formula  case  theory  remark  result
amorphous HfO2 surface at a coverage of 6.7 F atoms per nm²  surface F atom (bonded to Hf; accepting an H bond from N; 1.6 Å below the adsorbate-free surface's top heavy atom) beside intact adsorbed NH3, coverage 0.84 per nm²  r2SCAN ΔSCF on r2SCAN+rVV10 geometries  its lab check passed, but had no case like this; one small patch, and a learned potential made the glass; the surface is metastable, as it has a lower form; a bond of the surface opens  core-level F 1s binding energy (from the vacuum level of the adsorbate-free surface, calibrated to one measured line) 690.55 eV
o-Hf0.5Zr0.5O2(100) on a-SiO2  added F atom (bonded to 1 Hf at 1.93 Å; 0.6 Å into the amorphous SiO2 from the interface) at an O vacancy with added 2 F (charge +1; spin moment 1 μB; at the interface) in a stack  HSE06 ΔSCF  atoms' shifts narrowly missed their lab check; one small model of the interface; the alloy is an ordered stand-in; the mean of any spin-split line  core-level F 1s binding energy (from the valence band maximum of orthorhombic Hf0.5Zr0.5O2, calibrated to one measured line) 680.43 eV